At the r2SCAN level, Si_C in 4H-SiC (space group P6_3mc, no. 186) (k configuration on the C sublattice, M(q = +1) = 1 μ_B, M(q = 0) = 0 μ_B) (remark: such energies were too low in their lab check) shows a photon energy of vertical emission on electron capture at charge +1, if radiative of 2.28 eV and a Franck-Condon photoionization energy for hole release from charge +1 of 0.33 eV.
At the r2SCAN level, Fe on Si's site in β-Si3N4 (space group P63/m) (net spin 5 μB at charge -1 and 4 μB at charge -2) (remark: such energies were too low in their lab check) shows a photon energy of vertical emission on electron capture at charge -1, if radiative of 1.11 eV, a vertical photoionisation energy for electron release from charge state -2 of 2.21 eV, a vertical emission energy for radiative hole capture at charge state -2 of 2.77 eV and a Franck-Condon photoionization energy for hole release from charge -1 of 3.88 eV.
According to r2SCAN, the (P_Si + v_O) complex in α-quartz SiO2 (space group P3_221, no. 154) (net spin moment: 0 μB for charge +3, 1 μB for charge +2, metastable defect configuration for charge +2) (remark: it has rearranged away from the named sites; the pair isn't bound at some charges; an unsure charge correction; such energies were too low in their lab check) has a photon energy of vertical emission on electron capture at charge +3, if radiative of 2.10 eV, a vertical photoionisation energy for electron release from charge state +2 of 6.30 eV, a vertical emission energy for radiative hole capture at charge state +2 of 0.31 eV and a Franck-Condon photoionization energy for hole release from charge +3 of 4.50 eV.
According to DD-r²SCAN, Os_Hf in baddeleyite-type HfO2 (net spin moment: 1 μB for charge -3, 0 μB for charge -4, metastable defect configuration for charge -3) (remark: one charge is never the lowest (negative U); the host also self-traps holes; such values missed their lab check) has a vertical emission energy for radiative hole capture at charge state -4 of 3.86 eV and a Franck-Condon photoionization energy for hole release from charge -3 of 5.81 eV.
According to DD-r²SCAN, the (F_i + H_i) complex in monoclinic indium gallium zinc oxide (InGaZnO4) (space group P2/m, no. 10) (ordered cations, spin moment of 2 μB in the +2 charge state and 1 μB in the +1 charge state) (remark: the same atoms are lower as another defect; such values missed their lab check) has a photon energy of vertical emission on electron capture at charge +2, if radiative of 2.09 eV and a Franck-Condon photoionization energy for hole release from charge +2 of 1.99 eV.
According to HISS, the (Au_Si + Te_Si) complex in Si (overall spin moment 1 μB when the defect charge is 0, 0 μB when it is -1) (remark: such values missed their lab check) has a photon energy of vertical emission on electron capture at charge 0, if radiative of 0.15 eV, a vertical photoionisation energy for electron release from charge state -1 of 0.47 eV, a vertical emission energy for radiative hole capture at charge state -1 of 0.95 eV and a Franck-Condon photoionization energy for hole release from charge 0 of 1.27 eV.
According to HSE06, v_O in hexagonal La2O3 (O site with 4 La ligands, mean bond length 2.39 Å, net spin moment 0 μB when the charge is +2 and 1 μB when it is +1, metastable geometry at charge +1) (remark: such energies were too low in their lab check) has a photon energy of vertical emission on electron capture at charge +2, if radiative of 0.32 eV and a vertical photoionisation energy for electron release from charge state +1 of 2.52 eV.
At the HSE06 level, N_i in gallium nitride (GaN) (overall spin moment 1 μB when the defect charge is +2, 2 μB when it is +1) (remark: such energies were too low in their lab check) shows a photon energy of vertical emission on electron capture at charge +2, if radiative of 1.77 eV and a Franck-Condon photoionization energy for hole release from charge +2 of 1.45 eV.
According to HSE06, Ru_i in α-Al2O3 (net spin moment: 1 μB for charge +3, 0 μB for charge +2, metastable defect configuration for charge +2) (remark: such energies were too low in their lab check) has a photon energy of vertical emission on electron capture at charge +3, if radiative of 4.67 eV, a vertical photoionisation energy for electron release from charge state +2 of 6.84 eV, a vertical emission energy for radiative hole capture at charge state +2 of 1.27 eV and a Franck-Condon photoionization energy for hole release from charge +3 of 3.44 eV.
According to HISS, interstitial H in monoclinic ZrO2 (space group P21/c) (net spin 0 μB at charge +1 and 1 μB at charge 0) (remark: one charge is never the lowest (negative U); the host also self-traps holes; such values missed their lab check) has a vertical emission energy for radiative hole capture at charge state 0 of 4.79 eV.
At the HISS level, C_O in beta-Ga2O3 (space group C2/m, no. 12) (O site with 3 Ga ligands, mean bond length 1.91 Å, net spin moment 0 μB when the charge is +4 and 1 μB when it is +3, metastable geometry at charge +4) (remark: it has rearranged away from the named sites; one charge is never the lowest (negative U); an unsure charge correction; the host also self-traps holes; such values missed their lab check) shows a vertical emission energy for radiative hole capture at charge state +3 of 1.18 eV and a Franck-Condon photoionization energy for hole release from charge +4 of 4.52 eV.
According to DD-r²SCAN, Ni_C in cubic C (space group Fd-3m, no. 227) (overall spin moment 0 μB when the defect charge is +2, 1 μB when it is +1) (remark: such values missed their lab check) has a photon energy of vertical emission on electron capture at charge +2, if radiative of 5.00 eV, a vertical photoionisation energy for electron release from charge state +1 of 5.49 eV, a vertical emission energy for radiative hole capture at charge state +1 of 0.10 eV and a Franck-Condon photoionization energy for hole release from charge +2 of 0.59 eV.
At the DD-r²SCAN level, Ge_N in aluminum nitride (AlN) (overall spin moment 1 μB when the defect charge is +4, 2 μB when it is +3) (remark: one charge is never the lowest (negative U); an unsure charge correction; such values missed their lab check) shows a photon energy of vertical emission on electron capture at charge +4, if radiative of 3.55 eV, a vertical photoionisation energy for electron release from charge state +3 of 6.51 eV, a vertical emission energy for radiative hole capture at charge state +3 of 0.13 eV and a Franck-Condon photoionization energy for hole release from charge +4 of 3.10 eV.